Calculated properties

When the reaction MoCl5* + Si* → MoCl4* + SiCl* on Mo(110) precovered with 10.7 Si per nm² (1.12 nm² cell) is calculated with rev-vdW-DF2 (remark: the saddle has no imaginary mode on a rigid slab; the barrier may be too low, as DFT didn't follow the whole path; DFT didn't follow the whole path), the Mo-Cl distance in the transition state (breaking bond) is 2.44 Å, the Cl-Si distance in the transition state (forming bond) is 2.91 Å, the net Bader charge on the adsorbate in the transition state is -1.45 e and the zero-point correction to the forward barrier is 0.01 eV.
When the surface reaction MoO2Cl2_ad → MoO2Cl_ad + Cl_ad on Si-terminated MoSi2(112) (tetragonal phase) in the presence of 12.1 coadsorbed O per nm² (slab cell with a surface area of 1.24 nm²) is calculated with rev-vdW-DF2 (remark: the layer has a lower arrangement that the search missed; the saddle has no imaginary mode on a rigid slab; the surface itself rearranges; the layer rearranges into a higher form than its reference, and a lower one may exist; may include a further rebuilding of the surface; DFT didn't follow the whole path), the Mo-Cl distance in the transition state (breaking bond) is 3.05 Å, the net Bader charge on the adsorbate in the transition state is -1.63 e and the zero-point correction to the forward barrier is 0.02 eV.
When the reaction MoONCl3* + H* → MoONCl2* + HCl* on Mo/N-terminated β-Mo2N(001) is calculated with rev-vdW-DF2 (remark: the saddle is mainly another motion than the bond's breaking), the Mo-Cl distance in the transition state (breaking bond) is 3.45 Å, the Cl-H distance in the transition state (forming bond) is 1.31 Å, the magnitude of the transition state's imaginary frequency (rigid slab) is 199 cm-1, the net Bader charge on the adsorbate in the transition state is -2.01 e and the zero-point correction to the forward barrier is 0.04 eV.
When *MoOCl2 → *MoOCl + *Cl on Mo5Si3(110) (Si-terminated) is calculated with rev-vdW-DF2 (remark: the barrier may be too low, as DFT didn't follow the whole path; the saddle is mainly another motion than the bond's breaking), the Mo-Cl distance in the transition state (breaking bond) is 3.90 Å, the magnitude of the transition state's imaginary frequency (rigid slab) is 43 cm-1, the net Bader charge on the adsorbate in the transition state is -1.38 e and the zero-point correction to the forward barrier is -0.03 eV.